Calculations on melt-quenched amorphous Si₅₀C₃₆N₁₄ (at.%, 2.302 g/cc) with r2SCAN+rVV10 (remark: a learned potential made the glass) yield a cell pressure of -9.3 GPa.